r2SCAN meta-GGA predicts that AgGaO2 (C2/m) has a shear modulus (Hill average) of 49.50 GPa, a Young's modulus (Hill average) of 134.7 GPa, a highest zone-centre vibration of the computed cell of 668.1 cm⁻¹, a Poisson's ratio (Hill average) of 0.361, a longitudinal speed of sound in a polycrystal of 5.605 km/s and a transverse speed of sound in a polycrystal of 2.616 km/s. DFT (PBEsol) predicts that trigonal YHfSbO6 (P312, #149) has a shear modulus (Hill average) of 70.61 GPa, a Young's modulus (Hill average) of 183.2 GPa, an elastic constant C11 of 287.6 GPa, an elastic constant C12 of 135.8 GPa and an elastic constant C13 of 103.5 GPa. PET-OMat-S (machine-learned potential) predicts that Au5InP (P4/mmm) has a shear modulus (Hill average) of 10.75 GPa, a Young's modulus (Hill average) of 31.15 GPa, an elastic constant C11 of 123.0 GPa, an elastic constant C12 of 93.99 GPa, an elastic constant C13 of 93.67 GPa and an elastic constant C33 of 119.0 GPa. SevenNet-l3i5 (machine-learned potential) gives LiFeSeS (I212121) (remark: not the ground state) a shear modulus (Hill average) of 9.84 GPa, a Young's modulus (Hill average) of 27.47 GPa, a Poisson's ratio (Hill average) of 0.395, a longitudinal speed of sound in a polycrystal of 4.086 km/s, a transverse speed of sound in a polycrystal of 1.702 km/s and an elastic Debye temperature of 207.0 K. PET-OMAD-S (machine-learned potential) gives monoclinic InAl2GaN2Sb2 (Pm, #6) a shear modulus (Hill average) of 32.85 GPa, a Young's modulus (Hill average) of 86.90 GPa, a Poisson's ratio (Hill average) of 0.323, a longitudinal speed of sound in a polycrystal of 4.799 km/s, a transverse speed of sound in a polycrystal of 2.456 km/s and an elastic Debye temperature of 304.7 K. GFN1-xTB (tight binding) gives TaTi5C3 (P31m) a shear modulus (Hill average) of 108.5 GPa, a Young's modulus (Hill average) of 277.1 GPa, an elastic constant C11 of 366.6 GPa, an elastic constant C12 of 111.8 GPa, an elastic constant C13 of 131.4 GPa and an elastic constant C33 of 385.4 GPa. PET-MAD-S 1.6 (machine-learned potential) gives tetragonal LaTeF (P4/nmm, #129) a shear modulus (Hill average) of 29.62 GPa, a Young's modulus (Hill average) of 77.97 GPa, an energy relative to the P63/mmc structure of 42.48 meV/atom, a Poisson's ratio (Hill average) of 0.316, a longitudinal speed of sound in a polycrystal of 4.072 km/s and a transverse speed of sound in a polycrystal of 2.112 km/s. DFT-LDA gives tetragonal K2GaH5 (P4/mmm, #123) a shear modulus (Hill average) of 18.19 GPa, a Young's modulus (Hill average) of 44.42 GPa, an elastic constant C11 of 51.35 GPa, an elastic constant C12 of 2.20 GPa, an elastic constant C13 of 15.36 GPa and an elastic constant C33 of 82.68 GPa.